Calculated properties

Q: What does OFR2 give for cubic Ir7Sn (space group Fm-3m) (remark: doubtful: it includes the strain energy of another functional's geometry)?
A: The energy of formation is 0.02 eV/atom.

Q: What does DFT-PBEsol give for Ti2FeIr2PdTl2 (space group P-4m2)?
A: The energy of formation is -0.20 eV/atom.

Q: What does DFT-HSE06 give for ScInGaCrO6 (space group R3)?
A: The calculated band gap is 3.95 eV.

Task: estimate the r2SCAN+D3(BJ) result for trigonal Sc2CI2 (space group P-3m1) (-1% equibiaxial strain in (0001)).
Answer: volume 22.8 Å³/atom

Q: What does PET-OMat-S (machine-learned potential) give for orthorhombic Co6Zn3Al2Ga (space group Cmmm)?
A: The shear modulus (Hill average) is 90.97 GPa, the Young's modulus (Hill average) is 230.7 GPa, the Poisson's ratio (Hill average) is 0.268, the longitudinal speed of sound in a polycrystal is 6.027 km/s, the transverse speed of sound in a polycrystal is 3.393 km/s and the elastic Debye temperature is 493.7 K.

Q: What does DFT-HSE06 give for Cu2Bi2ZrO4SeS (space group Cmcm)?
A: The calculated band gap is 1.24 eV.

Task: estimate the r2SCAN+rVV10 result for monoclinic NbMn2S6 (space group C2/m).
Answer: volume 18.5 Å³/atom

Task: estimate the DFT-r2SCAN result for Pb2CdBeSe4 (space group P3m1).
Answer: calculated band gap 0.80 eV